Simulation summary

Q: What does r2SCAN give for SrMg3(P2O7)2 (space group No. 14)?
A: The per-axis rms displacement of Sr atoms from equilibrium at 0 K is 0.042 Å, the per-axis rms displacement of Mg atoms from equilibrium at 0 K is 0.051 Å, the per-axis rms displacement of P atoms from equilibrium at 0 K is 0.039 Å and the per-axis rms displacement of O atoms from equilibrium at 0 K is 0.056 Å.

Task: estimate the HSE06 with spin–orbit coupling result for AuSbTe (space group C2/c).
Answer: undoped Seebeck coefficient along the third-best conducting direction at 300 K 106 μV/K, undoped Seebeck coefficient along the third-best conducting direction at 600 K -50 μV/K and undoped Seebeck coefficient along the third-best conducting direction at 900 K -92 μV/K

Q: What does r2SCAN+rVV10 give for VSb3Se8 (space group No. 166) (600 K)?
A: The frequency below which phonons contribute 50% of κL is 39 cm⁻¹ and the frequency below which phonons contribute 90% of κL is 88 cm⁻¹.

Q: What does r2SCAN give for Mg2InPN4 (space group No. 31)?
A: The per-axis rms displacement of Mg atoms from equilibrium at 0 K is 0.049 Å, the per-axis rms displacement of In atoms from equilibrium at 0 K is 0.034 Å, the per-axis rms displacement of P atoms from equilibrium at 0 K is 0.037 Å and the per-axis rms displacement of N atoms from equilibrium at 0 K is 0.051 Å.

Task: estimate the r2SCAN result for Cs3GeF7 (space group No. 127).
Answer: phonon cutoff frequency 622 cm⁻¹, highest Γ-point LO phonon wavenumber 620 cm⁻¹, phonon band center 223 cm⁻¹, Debye temperature from the mean phonon frequency 428 K, width of the widest forbidden frequency range between phonon bands 109 cm⁻¹ and zero-point energy 41.5 meV per atom

Q: What does r2SCAN give for GdY15O24 (space group C2) (at 600 K)?
A: The 50% thermal conductivity accumulation frequency at 100 nm grain size is 69 cm⁻¹ and the 90% thermal conductivity accumulation frequency at 100 nm grain size is 172 cm⁻¹.

Task: estimate the r2SCAN with spin–orbit coupling result for BaAs2 (space group No. 7) (remark: The undoped crystal's own electrons and holes change the coefficient by 10 μV/K or more up to 10¹⁹ per cm³ at 600 K and up to 10²⁰ at 900 K, and the second set's often at heavier doping and lower temperature too. Those values, of which some even have their sign reversed, hang on the gap, and on giving electrons and holes the same relaxation time. r2SCAN usually makes a gap too narrow. HSE06 gives these bands a gap of 0.82 eV).
Answer: undoped Seebeck coefficient along the third-best conducting direction at 300 K -430 μV/K, undoped Seebeck coefficient along the third-best conducting direction at 600 K -218 μV/K and undoped Seebeck coefficient along the third-best conducting direction at 900 K -123 μV/K

Q: What does r2SCAN+rVV10 give for vacancy-ordered double perovskite Rb2PdBr6 (space group Fm-3m)?
A: The average Rb vibrational frequency ωav is 64 cm⁻¹, the average Pd vibrational frequency ωav is 196 cm⁻¹ and the average Br vibrational frequency ωav is 104 cm⁻¹.

Task: estimate the r2SCAN result for GdTa3O9 (space group No. 11) (remark: has imaginary modes).
Answer: most negative phonon frequency -45 cm⁻¹ and phonon cutoff frequency 962 cm⁻¹

Task: estimate the r2SCAN+rVV10 result for delta-Sb2Te.
Answer: phonon band center 94 cm⁻¹, Debye temperature from the mean phonon frequency 181 K, width of the widest forbidden frequency range between phonon bands 0 cm⁻¹, zero-point energy 17.6 meV per atom and specific isochoric heat capacity cv at T = 298 K 0.198 J g⁻¹ K⁻¹

Q: What does r2SCAN give for Li6MoN4 (space group No. 137)?
A: The computed lowest direct bandgap is 3.14 eV.

Task: estimate the r2SCAN result for In2Ga3P3S3 (space group Pmm2) (at 300 K).
Answer: cubic anharmonic force as a percentage of the harmonic force at classical thermal displacements 17, 100 × τ_4ph⁻¹/τ_total⁻¹ for heat-carrying modes 26 and coherences' conductivity κC as a percentage of total lattice thermal conductivity 1

Q: What does HSE06 with spin–orbit coupling give for holes in Cd3BeS4 (space group No. 121)?
A: The peak τ-scaled power factor σS²/τ at 300 K under the constraint abs(S) ≥ 100 μV K⁻¹ is 16 ×10¹⁰ W/(m K² s).

Q: What does r2SCAN with spin–orbit coupling give for YbAgBi (space group No. 186) (remark: The undoped crystal's own electrons and holes change the coefficient by 10 μV/K or more up to 10²¹ per cm³ at 300 K, up to 10²¹ at 600 K and up to 10²¹ at 900 K, and the second set's often at heavier doping and lower temperature too. Those values, of which some even have their sign reversed, hang on the overlap, and on giving electrons and holes the same relaxation time. r2SCAN can close a real gap)?
A: The intrinsic σ/τ at 300 K is 50 ×10¹⁸ per Ω m s, the intrinsic σ/τ at 600 K is 86 ×10¹⁸ per Ω m s and the intrinsic σ/τ at 900 K is 120 ×10¹⁸ per Ω m s.

Task: estimate the HSE06 with spin–orbit coupling result for electrons in chalcopyrite-type LiPN2.
Answer: thermopower at 300 K for a doping level of 1e+18 cm⁻³ -387 μV/K, thermopower at 300 K for a doping level of 1e+19 cm⁻³ -197 μV/K and thermopower at 300 K for a doping level of 1e+20 cm⁻³ -60 μV/K

Q: What does r2SCAN give for NaBrO3 (sodium bromate) (space group No. 198)?
A: The εs is 5.8.
As measured, it has a static permittivity of 5.7 (298 K, at 1 kHz, constant stress).